{"formula": "cubic OsSi", "sg": "#221", "case": "unsupported Ø 0.56 nm nanowire with [110] axial orientation, made, 8-atom Os4Si4 repeat unit", "xc": "r2SCAN", "remark": "not checked against measurements; magnetic here, unlike the bulk, perhaps spuriously", "excess energy over the bulk crystal (0 K) [eV/atom]": 1.497, "excess energy per nominal surface area (0 K) [J/m²]": 2.63}
{"formula": "cubic OsAl", "sg": "#221", "case": "unsupported 1.05-nm-thick nanosheet with (100) faces, made, 7 atomic planes thick, aluminum outermost on each side", "xc": "r2SCAN", "remark": "not checked against measurements", "excess energy over the bulk crystal (0 K, surplus atoms referred to Al metal) [eV/atom]": 0.149, "excess energy per nominal surface area (0 K, surplus atoms referred to Al metal) [J/m²]": 0.93}